DFT results

* MgBiS2Br, thin (100)-oriented layer, thickness ≈ 13 Å, indices referred to the ordered cell, La substituted for the outermost Bi: HISS theoretical electronic band gap 2.3 eV
* orthorhombic CaMg5Ag2(100) slab in Immm, orthorhombic, slab thickness = 9.0 Å: HSE06 hybrid DFT theoretical electronic band gap 0.0 eV
* Cu2CdSiS2Te2 in Fmm2, (110) surface, 8.6 Å film: HSEsol theoretical electronic band gap 1.1 eV
* monoclinic Bi6Se4S2Te3 in Cm, monoclinic: HSE06+D3 theoretical electronic band gap 1.0 eV